Computed values

formula  symmetry  theory  magnetic moment per atom [μ_B/atom]
Fe₂Se₃  Imm2  DFT-r2SCAN  0.00
GaCo₆Ge  P6̄m2  DFT-r2SCAN  1.20
Bi₂VLu  I4/mmm  r²SCAN+rVV10  0.00
W₄B  Cmcm  DFT-r2SCAN  0.00
BiRhRuO6  Cc  DFT-r2SCAN  0.00
Al₄CrTi₁₁  Amm2  DFT-r2SCAN  0.00
Cu₂NaSe₂  Amm2  r²SCAN+rVV10  0.00
Ni₂Se₃  Pmmn  r²SCAN+rVV10  0.00
CuLu₃O₅  Pm  DFT-r2SCAN  0.00
Nb₅B₂N₂  Cmmm  DFT-r2SCAN  0.00
FeGeF₇  P2/m  r²SCAN+U+rVV10  0.00
WNF  P2₁/c  DFT-r2SCAN  0.00